First-principles data

Formula	Space group	System	Method	Remark	Result
monoclinic AlB3N3As	Cm	-	r2SCAN	-	calculated density 3.498 g/cm3; avg. NN distance r_NN 1.586 Å; a 12.61 Å; unit cell dimension b 2.831 Å; lattice parameter c 4.921 Å; β angle of the conventional unit cell 107.7 deg
Heusler TaCo2Al	-	under biaxial strain of -2.25% in the (001) plane, other dimensions fixed	r2SCAN	-	avg. NN distance r_NN 2.526 Å; shortest Ta–X distance (X in the first shell) 2.526 Å; maximum distance from Ta to its first-shell neighbors 2.526 Å
tetragonal AlP	I4mm	-	OFR2	-	density of states within about 0.2 eV of the Fermi energy 0.289 states/eV per atom; average Fermi velocity 6.552 10⁵ m/s
TaWMoN3	R3	-	PBEsol	without LO-TO splitting	highest-frequency Γ mode without LO–TO splitting 561 cm⁻¹
Mg3Zn2Te5	I-4m2	+2.25% uniaxial strain along [001]	r2SCAN	-	mean transverse normal strain -0.842 %
trigonal Ca2PI	P-3m1	-	PET-OMat-S (machine-learned potential)	-	heat of formation -1.38 eV/atom
LiCo2IO6	R3	-	HSE06	-	calculated band-gap energy 2.22 eV
orthorhombic ordered Si0.5Ge0.5Cl2	Pmn2_1	under biaxial strain of +3% in the (100) plane, other dimensions fixed	HISS	-	calculated band-gap energy 3.24 eV
wurtzite CdSe	P6_3mc	under biaxial strain of +1.6% in the (11-20) plane	PBEsol	without LO-TO splitting	highest-frequency Γ mode without LO–TO splitting 179 cm⁻¹
tetragonal TiWC	I4_1md	-	r²SCAN-L	-	heat of formation -0.44 eV/atom
Ti2MoWGe4Si4	C222	-	r2SCAN	-	lowest zone-center optical phonon frequency (negative if imaginary) 102.0 cm⁻¹
rhombohedral ZrSi3Ge4	R3m	-	r2SCAN	doubtful	average electron effective mass 0.45 mₑ
orthorhombic BaPb3Se4	Cmmm	-	BEEF-vdW	-	calculated minimum direct energy gap 1.028 eV
tetragonal VTl2F4	I4/mmm	under biaxial strain of +1.6% in the (001) plane	PET-OMat-S (machine-learned potential)	-	total energy per atom referenced to zero strain 2.536 meV/atom; mean biaxial stress (tension positive) 1.345 GPa
tetragonal TaSb2	I4/mmm	constrained to the HfSb2 lattice	r2SCAN	-	ab-plane electron-phonon resistivity at 300 K 43.60 uOhm cm; phonon contribution to the c-axis resistivity at 300 K 39.74 uOhm cm; e-ph coupling constant 1.344; electronic mean free path ℓ at 300 K 2.830 nm
tetragonal Ga2Te5	I4/m	uniaxial ε_[100] = +2.25%, ε_⊥ = 0	r2SCAN	without LO-TO splitting	highest-frequency Γ mode without LO–TO splitting 232 cm⁻¹
orthorhombic Al4P2AsSb	Pmm2	-	PBEsol	-	heat of formation -0.38 eV/atom
trigonal SrCa2F6	P-31m	under biaxial strain of +1.6% in the (0001) plane, other dimensions fixed	PBEsol	-	lowest zone-center optical phonon frequency (negative if imaginary) 85.31 cm⁻¹
monoclinic Zn4S2SeTe	Pm	uniaxial strain ε = +0.8% along [100]	r2SCAN	without LO-TO splitting	highest-frequency Γ mode without LO–TO splitting 307 cm⁻¹
orthorhombic ScYN2	Pmmn	-	SCAN	-	calculated minimum direct energy gap 0.471 eV
orthorhombic Mn2Fe2InGa3	Fmmm	-	PBEsol	not the ground state	avg. distance from In to its 12 NNs 2.665 Å
tetragonal BaAuZn2Ga	I4mm	-	vdW-DF3-opt1	-	calculated band-gap energy 0.00 eV
monoclinic Fr2In2I3Br	Pm	-	PBEsol	-	maximum phonon frequency at Γ (simulation cell) 76.76 cm⁻¹
tetragonal Ba2Y2LiAg3	I4mm	uniaxial strain ε = -1% along [001]	PBEsol	-	cell volume per atom 27.4 Å^3/atom